DFT results

crystal	case	functional	remark	result
amorphous SiO2 with 4.1 OH per nm²	reaction O-H* + MoO2Cl2 → O-MoO2Cl* + HCl at a full inhibitor layer of trimethoxy(propyl)silane (bound by Si(nPr)(OMe)3 + H* → SiC5H13O2* + CH4O; 2.8 per nm²), 1.45 nm² cell, gas at 10 Pa	transition-state theory on optB88-vdW//r2SCAN+rVV10	not checked against measurements; one patch of a glass that a learned potential made; the slab has a lower form; with estimated vibrations	log10 of the net rate per site in s⁻¹ at 250 °C, ignoring competing reactions -10.2; log10 of the net rate per site in s⁻¹ at 400 °C, ignoring competing reactions -8.2; log10 of the net rate per site in s⁻¹ at 550 °C, ignoring competing reactions -6.9
clean a-InGaZnO4 slab	O atom (in C6H15O3Si; bonded to C and Si, and to Zn of the surface) of reacted Si(OEt)4 (split into C6H15O3Si (on O and Zn) and C2H5O (on Zn)), surface concentration Γ = 0.86 nm⁻²	r2SCAN ΔSCF on r2SCAN+rVV10 geometries	not checked against measurements; one small patch, and a learned potential made the glass; other products may be lower	O 1s CLS (ref. O bonded to C and Si in Si(OEt)4 gas) 0.99 eV; initial-state part of the O 1s shift (relative to O bonded to C and Si in gaseous Si(OEt)4) 2.41 eV; final-state (screening) part of the O 1s shift (relative to O bonded to C and Si in gaseous Si(OEt)4) -1.42 eV
initially bare Si(111), with adatoms and rest atoms (2×2), after adsorbing 11.7 H per nm²	1.53 nm² cell	HSE06//r2SCAN+rVV10	a rebuilt layer, which a real surface needn't reach; r2SCAN+rVV10 missed its lab check on level shifts	vacuum potential energy step change from the unmodified surface, relative to the deep-slab potential -0.16 eV
Ru(0001) (clean surface)	tricarbonyl(trimethylenemethane)ruthenium adsorbed on a full inhibitor layer of ethanethiol (bound by EtSH → C2H5S* + ½ H2; 6.3 per nm²), less one molecule per cell,, 1.57 nm² supercell	transition-state theory on r2SCAN+rVV10	not checked against measurements; with estimated vibrations	log10 of the first-order rate constant for molecular desorption in s⁻¹ at 150 °C 12.7
a free-standing (110) film of 8 cation layers cut from polar orthorhombic (Pca21) HfO2	polar axis c, with 5 H2O taken up on each face per 36 Å² cell	r2SCAN+rVV10	not checked against measurements	longitudinal surface stress along the 5.04 Å edge of the surface cell (negative if compressive) -1.22 N/m; surface stress in the in-plane direction orthogonal to the 5.04 Å edge of the surface cell (positive values tensile) -1.22 N/m; magnitude of the surface shear stress along the 5.04 Å cell edge 0.02 N/m